Calculated properties

Ba4Na2O5 (space group P-1)
functional: HSE
computed smallest valence-to-conduction band separation at the same k-point: 4.15 eV

Ti2MoReRh2C3 (space group R3m)
functional: r²SCAN
K_0: 278 GPa